Computed values

According to r²SCAN, Sr$_{5}$Cu$_{2}$In in I4/mcm has an average Bader charge of Sr of 1.16 e, an average Bader charge of Cu of -1.55 e and an average Bader charge of In of -2.72 e. According to r2SCAN+rVV10, InGa5As4 in R3m has an average Bader charge of In of 0.11 e, an average Bader charge of Ga of 0.58 e and an average Bader charge of As of -0.76 e. According to r²SCAN, monoclinic HfZrNiSi2 in C2/m has an average Bader charge of Hf of 1.53 e, an average Bader charge of Zr of 1.38 e, an average Bader charge of Ni of -0.85 e and an average Bader charge of Si of -1.03 e. According to r2SCAN+rVV10, W$_{3}$MoTe$_{2}$Se$_{4}$S$_{2}$ in P3m1 has an average Bader charge of W of 1.00 e, an average Bader charge of Mo of 1.36 e, an average Bader charge of Te of -0.30 e, an average Bader charge of Se of -0.59 e and an average Bader charge of S of -0.70 e. At the r2SCAN+rVV10 level, C$_{20}$H$_{40}$CoN$_{4}$O$_{12}$ in P$\bar{1}$ shows an average Bader charge of N of -1.31 e, an average Bader charge of H of 0.18 e, an average Bader charge of Co of 1.47 e, an average Bader charge of C of 0.59 e and an average Bader charge of O of -1.26 e. According to r2SCAN+U, Fe$_{2}$PaTiO$_{6}$ in P1 has an average Bader charge of Fe of 1.45 e, an average Bader charge of Pa of 2.91 e, an average Bader charge of Ti of 2.09 e and an average Bader charge of O of -1.32 e. At the r2SCAN+rVV10 level, HfNb$_{2}$Se$_{6}$ in C2/m shows an average Bader charge of Hf of 2.02 e, an average Bader charge of Nb of 1.61 e and an average Bader charge of Se of -0.87 e. According to r2SCAN+U+rVV10, Mn$_{2}$AuBr$_{8}$ in C2/m has an average Bader charge of Mn of 1.38 e, an average Bader charge of Au of 0.54 e and an average Bader charge of Br of -0.41 e. According to r²SCAN, Ta3AlB8 in P6/mmm has an average Bader charge of Ta of 1.49 e, an average Bader charge of Al of 2.33 e and an average Bader charge of B of -0.85 e. According to r²SCAN, ScNiSi in Pnma has an average Bader charge of Sc of 1.59 e, an average Bader charge of Ni of -0.91 e and an average Bader charge of Si of -0.68 e. At the r²SCAN level, WO3 in Pbcm shows an average Bader charge of W of 3.19 e and an average Bader charge of O of -1.06 e. At the r²SCAN level, CeZnAsN in R-3m shows an average Bader charge of Ce of 1.96 e, an average Bader charge of Zn of 0.56 e, an average Bader charge of As of -1.05 e and an average Bader charge of N of -1.48 e. At the r2SCAN+rVV10 level, Sr4InS5 in I4 shows an average Bader charge of Sr of 1.52 e, an average Bader charge of In of 0.97 e and an average Bader charge of S of -1.41 e. According to r2SCAN+rVV10, KCdSeF in P6$_{3}$mc has an average Bader charge of K of 0.86 e, an average Bader charge of Cd of 0.90 e, an average Bader charge of Se of -0.93 e and an average Bader charge of F of -0.83 e. At the r2SCAN+U level, Li$_{2}$CoMn(PO$_{4}$)$_{2}$ in P2$_{1}$/m shows an average Bader charge of Li of 0.91 e, an average Bader charge of Co of 1.48 e, an average Bader charge of Mn of 1.60 e, an average Bader charge of P of 3.86 e and an average Bader charge of O of -1.58 e. According to r2SCAN+U, WSb3(PO4)6 in R3 has an average Bader charge of W of 3.34 e, an average Bader charge of Sb of 2.74 e, an average Bader charge of P of 3.89 e and an average Bader charge of O of -1.45 e. At the r²SCAN level, Mg$_{5}$GaAl$_{2}$ in Cmcm shows an average Bader charge of Mg of 1.19 e, an average Bader charge of Ga of -1.67 e and an average Bader charge of Al of -2.13 e. At the r2SCAN+U level, CoMnFeO$_{4}$ in P4$_{1}$22 shows an average Bader charge of Co of 1.38 e, an average Bader charge of Mn of 1.82 e, an average Bader charge of Fe of 1.91 e and an average Bader charge of O of -1.28 e. At the r²SCAN level, tetragonal HoCu4Al8 in I4/mmm shows an average Bader charge of Ho of 1.37 e, an average Bader charge of Cu of -1.51 e and an average Bader charge of Al of 0.58 e. At the r2SCAN+rVV10 level, Rb3Ag4Br9 in R-3m shows an average Bader charge of Rb of 0.87 e, an average Bader charge of Ag of 0.59 e and an average Bader charge of Br of -0.55 e. At the r2SCAN+U level, CsBa$_{2}$Mn$_{2}$F$_{11}$ in I4/mmm shows an average Bader charge of Cs of 0.96 e, an average Bader charge of Ba of 1.74 e, an average Bader charge of Mn of 2.02 e and an average Bader charge of F of -0.77 e. At the r²SCAN level, NbFePt$_{6}$ in P4/mmm shows an average Bader charge of Nb of 1.75 e, an average Bader charge of Fe of 1.00 e and an average Bader charge of Pt of -0.46 e. According to r²SCAN, Cr$_{3}$RhP$_{4}$ in Pm has an average Bader charge of Cr of 0.99 e, an average Bader charge of Rh of -0.06 e and an average Bader charge of P of -0.73 e. At the r²SCAN level, Ru2HfSi in Fm-3m shows an average Bader charge of Ru of -0.89 e, an average Bader charge of Hf of 1.63 e and an average Bader charge of Si of 0.15 e. At the r2SCAN+rVV10 level, Cd3PI2Br in Pm shows an average Bader charge of Cd of 0.75 e, an average Bader charge of P of -0.81 e, an average Bader charge of I of -0.44 e and an average Bader charge of Br of -0.58 e. At the r²SCAN level, RbCr5Se8 in C2/m shows an average Bader charge of Rb of 0.83 e, an average Bader charge of Cr of 1.26 e and an average Bader charge of Se of -0.89 e. At the r²SCAN level, BeGeP$_{2}$ in I$\bar{4}$2d shows an average Bader charge of Be of 1.60 e, an average Bader charge of Ge of 0.75 e and an average Bader charge of P of -1.17 e. According to r²SCAN, Sc$_{4}$Ni$_{5}$Al in P4/mmm has an average Bader charge of Sc of 1.48 e, an average Bader charge of Ni of -1.48 e and an average Bader charge of Al of 1.46 e. According to r2SCAN+rVV10, C$_{5}$H$_{7}$N$_{3}$O$_{3}$ in P2$_{1}$/c has an average Bader charge of C of 0.76 e, an average Bader charge of H of 0.10 e, an average Bader charge of O of -0.74 e and an average Bader charge of N of -0.76 e. According to r²SCAN, Cu$_{6}$AsSe$_{2}$ in C2/c has an average Bader charge of Cu of 0.29 e, an average Bader charge of As of -0.52 e and an average Bader charge of Se of -0.62 e. At the r2SCAN+rVV10 level, BiCuSnSe$_{3}$ in P2$_{1}$/m shows an average Bader charge of Bi of 1.13 e, an average Bader charge of Cu of 0.32 e, an average Bader charge of Sn of 0.96 e and an average Bader charge of Se of -0.80 e. According to r²SCAN, Zr6C5 in C2/c has an average Bader charge of Zr of 1.76 e and an average Bader charge of C of -2.11 e.